First-principles data

Compound & System & Method & Remark & Result \\
\hline
SiH2 on the Ni-terminated (100) surface of δ-Ni2Si (axes b < a < c) bearing 13.4 Si atoms per nm² & slab cell with a surface area of 1.05 nm² & rev-vdW-DF2 & - & d_min(Si_ads-Si_surf) 2.39 Å; Si–H bond distance in the adsorbate 1.50 Å \\
SiH3/NiSi2(111) (Si termination, CO precoverage 7.8 nm⁻²) & slab cell with a surface area of 1.15 nm² & rev-vdW-DF2 & the layer has a lower arrangement that the search missed; the layer is metastable & d_min(Si_ads-Si_surf) 2.36 Å; maximum Si–H bond distance in the adsorbate 1.50 Å \\